{"formula": "Na2Ti8RuVO22", "sg": "P1", "xc": "r2SCAN+U", "bulk elastic modulus [GPa]": 108}
{"formula": "CaHg2Cl6", "sg": "#162", "xc": "DFT-r2SCAN", "bulk elastic modulus [GPa]": 38}
{"formula": "SiO2", "sg": "Pn-3m", "xc": "DFT-r2SCAN", "bulk elastic modulus [GPa]": 303, "expt.": "SiO2 (amorphous): bulk modulus 38 GPa (293 K)"}
{"formula": "GeSb6I2", "sg": "#164", "xc": "r2SCAN+rVV10", "bulk elastic modulus [GPa]": 26}
{"formula": "orthorhombic perovskite YScO3", "xc": "DFT-r2SCAN", "bulk elastic modulus [GPa]": 178}
{"formula": "Fe2Ti2O7", "sg": "#9", "xc": "r2SCAN+U", "bulk elastic modulus [GPa]": 203}
{"formula": "LaYH4", "sg": "P4/nmm", "xc": "DFT-r2SCAN", "bulk elastic modulus [GPa]": 73}
{"formula": "Sc2Co2In", "sg": "#127", "xc": "DFT-r2SCAN", "bulk elastic modulus [GPa]": 91}
{"formula": "V2O3", "sg": "#15", "xc": "r2SCAN+U", "bulk elastic modulus [GPa]": 216, "expt.": "V2O3 (R-3c): bulk modulus 173.5 GPa"}
{"formula": "BiVO4", "sg": "#14", "xc": "DFT-r2SCAN", "bulk elastic modulus [GPa]": 28, "expt.": "BiVO4 (C2/c): bulk modulus 150 GPa"}
{"formula": "LuCu3O4", "sg": "#223", "xc": "r2SCAN+U", "bulk elastic modulus [GPa]": 182}
{"formula": "barite-type CsClO4", "xc": "DFT-r2SCAN", "bulk elastic modulus [GPa]": 15, "expt.": "bulk modulus 15 GPa"}